First-principles data

| Formula | Functional | Result |
|---|---|---|
| MnTiO₃(011̄2) grown on Ba₂MgWO₆(111) | r2SCAN+rVV10 | work of separation 1.47 J/m²; shortest distance across 2.01 Å; interface dipole 2.14 eV |
| film of Sb(0001) on Al-ended V₂AlC(0001) | r2SCAN+rVV10 | work of separation 0.900 J/m²; work of adhesion (at most twice the metal's surface energy) 0.601 J/m²; contact angle 0 degrees; spacing 2.42 Å |